First-principles data

According to DFT-HSE06, oxygen-site chlorine (site 7 of 7) in calcium manganese diphosphate (P$\bar{1}$) (1 out of 28) (remark: doubtful) has a theoretical widest DOS gap near the Fermi level E$_{F}$ of 2.477 eV.

At the DFT-HSE06 level, Na$_{2}$Li$_{2}$RuO$_{4}$ (C2/m) (remark: not the ground state) shows a theoretical widest DOS gap near the Fermi level E$_{F}$ of 2.257 eV, a theoretical HOMO-LUMO gap of 2.257 eV and a maximum spin magnetic moment on a single atom of 1.326 μ_B.